DFT results

According to vdW-DF2, C49 TiSi2 (Cmcm) has a mean density of states in a window of roughly ±0.2 eV centred on E<sub>F</sub> of 0.293 states/eV per atom.